According to PBE, CuAu-type MgIn has a cell length a of 3.259 angstrom, a c lattice constant of 4.432 angstrom, a mass density of 4.909 g/cm3, an average nearest-neighbor distance of 3.197 angstrom and a shortest nearest-neighbor distance of 3.197 angstrom. Experimentally, it has a = 3.24, c = 4.38 Å (L1_0 (AuCu type)).

At the rev-vdW-DF2 level, a nanosheet of MgSiTe3 in R3m (1L) (remark: doubtful: it includes the strain energy of another functional's geometry) shows a heat of formation of -0.14 eV/atom.

At the r2SCAN+rVV10 level, a sheet of NiPS3 in C2/m (2 layers) (remark: not the ground state) shows an electron affinity of 4.91 eV.

According to PET-MAD-S 1.6+D3(BJ) (machine-learned potential), the (11-20) surface of AlBAsSb in R3m (3.9 Å film) has a surface energy per unit area of 0.87 J/m².

At the r2SCAN+D3(BJ)-ATM level, a nanosheet of GaTeCl in Pnnm (1L) shows an electron band mass of 0.31 m0.

At the SevenNet-0 (machine-learned potential) level, a fluorine-on-oxygen substitution (next to 4 Be) in Be3ZnO4 in Amm2 (1 out of 16) shows a substitutional energy of 0.96 eV.

According to PBEsol, a neutral cadmium vacancy defect (site 2 of 2) in Cd6ZnS7 in R3 (28 atoms per supercell) (remark: doubtful: the moment doesn't fit the electron count, so bands are partly filled on this k-mesh) has a computed largest energy gap near the Fermi level of 1.228 eV and a computed electronic gap between occupied and empty levels of 0.000 eV.

At the SevenNet-l3i5 (machine-learned potential) level, TaVN2 in Imm2 (remark: without LO-TO splitting) shows a highest phonon wavenumber at q = 0 (without LO–TO splitting) of 531 cm⁻¹.